First-principles data

At the HSEsol level, nitrogen at the oxygen position (next to 4 Mg and 2 Zn) in magnesium chromium zinc oxide Mg6CrZnO8 (space group P4/mmm) (1-in-16 replacement) shows a cell spin magnetic moment of 7 μ_B and a maximum local spin moment of 2.823 μ_B.

At the DFT (PBEsol) level, cobalt at the manganese position in MnLiPO4 (space group I-4) (1-in-5 replacement) shows a cell spin magnetic moment of 23 μ_B and a maximum local spin moment of 3.946 μ_B.

At the WC level, a neutral vacant gallium site in ordered In1.5Ga0.5O3 (space group R3) (40-atom supercell) shows a cell spin magnetic moment of 3 μ_B and a maximum local spin moment of 0.389 μ_B.

At the DFT (LDA) level, a neutral vacant phosphorus site (next to 3 Al and 1 Ga) in ordered Ga0.5Al0.5P (space group R3m) (28-atom supercell) (remark: doubtful) shows a cell spin magnetic moment of 0.438 μ_B and a maximum local spin moment of 0.066 μ_B.